At the r2SCAN+rVV10 level, N₂H₄ on an initially clean (110) surface of InP (0.68 intact molecules per nm²) shows a shortest adsorbate–surface N–In distance of 2.33 angstrom, a maximum adsorption-induced N–H bond length change of 0.018 angstrom and a maximum change in N–N bond length upon adsorption of 0.005 angstrom.
At the r2SCAN+rVV10 level, trisilylamine adsorbed on bare bixbyite In2O3(111) (0.56 intact molecules per nm²) (remark: at best metastable, as a reacted form is lower in r2SCAN+rVV10) shows a shortest adsorbate–surface N–In distance of 2.31 angstrom, a shortest adsorbate–surface Si–O distance of 1.83 angstrom, a maximum adsorption-induced Si–N bond length change of 0.197 angstrom and a maximum adsorption-induced Si–H bond length change of 0.059 angstrom.